DFT results

When H2 adsorbed on Ru(0001) precovered with 1.3 dmpd per nm² (1.59 nm² cell, dmpd: 2,4-dimethylpentadienyl) is calculated with optB88-vdW//rev-vdW-DF2 (remark: the same calculation in rev-vdW-DF2 missed its lab check on clean surfaces; it may split as it lands; the clean surface's cell may differ in width), the change in adsorption energy from the clean surface (positive if weaker) is -0.03 eV.

When MoO(C6H6) adsorbed on Mo(110) precovered with 10.7 O per nm² (1.12 nm² cell) is calculated with r2SCAN+rVV10//rev-vdW-DF2 (remark: the same calculation in rev-vdW-DF2 missed its lab check on clean surfaces; the layer rearranges into a higher form than its reference, and a lower one may exist; the layer has a lower arrangement that the search missed; it binds differently on the clean surface), the change in adsorption energy from the clean surface (positive if weaker) is 1.23 eV.